Within r²SCAN on HSE06 geometries, the F_O-Nb_Zr complex in monoclinic ZrO2 (charge +1, spin 1/2, on the O site with 3 Zr at a mean 2.09 Å, about C1 symmetry, nucleus: F with 2 Zr at 2.15 to 2.28 Å and 1 Nb at 2.23 Å, part of the defect, 2.23 Å from the atom with the most spin) (remark: in a test radical the isotropic part was over 25% off the all-electron value) is found to have an isotropic ¹⁹F hyperfine coupling a of 24.8 MHz and an axial ¹⁹F hyperfine coupling b (A∥ = a + 2b) of 22.4 MHz. The F_N-Fe_Ga complex in wurtzite GaN (charge +1, spin 2, about Cs symmetry, nucleus: F with 3 Ga at 2.09 to 2.14 Å, part of the defect, 2.68 Å from the atom with the most spin) was studied in r²SCAN on HSE06 geometries (remark: in a test radical the isotropic part was over 25% off the all-electron value), where its isotropic ¹⁹F hyperfine coupling a equals -43.4 MHz and its axial ¹⁹F hyperfine coupling b (A∥ = a + 2b) equals 2.13 MHz. F on O's site next to Lu on Hf's site in monoclinic HfO2 (space group P21/c) (charge -1, spin 1/2, on the O site with 3 Hf at a mean 2.08 Å, about C1 symmetry, nucleus: F with 2 Hf at 2.16 to 2.22 Å, 1 Lu at 2.23 Å and 1 O at 2.48 Å, part of the defect, 2.16 Å from the atom with the most spin) was studied in DFT-HSE06 (remark: in a test radical the isotropic part was over 25% off the all-electron value), where its isotropic ¹⁹F hyperfine coupling a equals 12.6 MHz and its axial ¹⁹F hyperfine coupling b (A∥ = a + 2b) equals 6.18 MHz. F on O's site next to Si on Hf's site in HfZrO4 (space group Pc) (polar orthorhombic phase, Hf and Zr in alternate (001) planes, charge 0, spin 1/2, on the O site with 2 Hf and 1 Zr at a mean 2.11 Å, about C1 symmetry, nucleus: F with 1 Hf at 2.07 Å and 1 Zr at 2.19 Å, part of the defect, 2.64 Å from the atom with the most spin) was studied in PBEsol on HSE06 geometries (remark: this charge is never the stable one; in a test radical the isotropic part was over 25% off the all-electron value), where its isotropic ¹⁹F hyperfine coupling a equals 225 MHz and its axial ¹⁹F hyperfine coupling b (A∥ = a + 2b) equals 26.7 MHz. Within r²SCAN on HSE06 geometries, the F_O-V_O complex in A-type La2O3 (charge -3, spin 1, on the O site with 6 La at a mean 2.73 Å and the O site with 4 La at a mean 2.39 Å, about C1 symmetry, nucleus: F with 6 La at 2.64 to 2.95 Å and 1 O at 2.98 Å, part of the defect, 2.91 Å from the atom with the most spin) (remark: the ground state is unsure; in a test radical the isotropic part was over 25% off the all-electron value) is found to have an isotropic ¹⁹F hyperfine coupling a of 36.4 MHz and an axial ¹⁹F hyperfine coupling b (A∥ = a + 2b) of 5.41 MHz.